Calculated properties

revTPSS gives B2 CoAl [Pm-3m] a density of states within about 0.2 eV of the Fermi level of 0.374 states/eV per atom.

LAK gives Ga4 In1 N4 Sb1 [R3m] a density of states within about 0.2 eV of the Fermi level of 0.093 states/eV per atom.

DFT (PBEsol) predicts that La6CdInC2 [P4/mmm] (+2.4% biaxial strain in the (110) plane, other dimensions held) has a density of states within about 0.2 eV of the Fermi level of 1.030 states/eV per atom, an energy relative to the unstrained cell of 12.75 meV/atom and a mean in-plane stress, positive in tension of 2.994 GPa.

DFT (PBEsol) predicts that In2 La1 [Imma] has a density of states within about 0.2 eV of the Fermi level of 0.739 states/eV per atom and a melting point of 1224 K. Experimentally, In2 La1 (phase not stated) has a melting point of 1153 °C (incongruent, peritectic).

r2SCAN meta-GGA predicts that C54 titanium disilicide [Fddd] (biaxial ε_∥ = +2.4%, (001) plane) has a density of states within about 0.2 eV of the Fermi level of 0.342 states/eV per atom.

DFT (PBE) gives an isolated sheet of S1 Se1 Te6 Ti4 a density of states within about 0.2 eV of the Fermi level of 0.435 states/eV per atom.

DFT (PBE) predicts that Al1 Ni1 [C2/m] has a density of states within about 0.2 eV of the Fermi level of 0.386 states/eV per atom and a mean Fermi velocity of 4.888 10⁵ m/s.

optB88-vdW predicts that tantalum nitride [P6_3/mmc] (biaxial ε_∥ = -3%, (0001) plane) has a density of states within about 0.2 eV of the Fermi level of 0.204 states/eV per atom, a mean Fermi velocity of 5.601 10⁵ m/s, an energy relative to the unstrained cell of 48.29 meV/atom and a mean in-plane stress, positive in tension of -25.76 GPa.

DFT (PBE) gives InGaBi2 [P3m1] a density of states within about 0.2 eV of the Fermi level of 0.092 states/eV per atom.

r2SCAN+rVV10 predicts that HfTa2NbC4 [Cm] (-0.75% biaxial strain in the (001) plane) has a density of states within about 0.2 eV of the Fermi level of 0.289 states/eV per atom.

DFT-LDA gives As4 Re5 [I4/m] a density of states within about 0.2 eV of the Fermi level of 0.675 states/eV per atom.

rSCAN gives rock-salt zirconium nitride (+1% uniaxial deformation along [111]) a density of states within about 0.2 eV of the Fermi level of 0.315 states/eV per atom and a mean Fermi velocity of 10.62 10⁵ m/s.

DFT (PBE) gives AgBiO3 [R-3] (-0.8% biaxial strain in the (0001) plane) (remark: doubtful) a density of states within about 0.2 eV of the Fermi level of 0.221 states/eV per atom.

DFT (PBEsol) gives cubic niobium nitride a density of states within about 0.2 eV of the Fermi level of 0.502 states/eV per atom.

DFT (PBEsol) predicts that Au1 Ni1 [P4/nmm] has a density of states within about 0.2 eV of the Fermi level of 1.056 states/eV per atom, a mean Fermi velocity of 2.733 10⁵ m/s, a spin polarisation near the Fermi level of -60.39 % and a largest spin moment on one atom of 0.460 μB.

PW91 gives Al1 Bi2 Fe1 O6 [P4/mmm] a density of states within about 0.2 eV of the Fermi level of 0.322 states/eV per atom and a spin polarisation near the Fermi level of -58.04 %.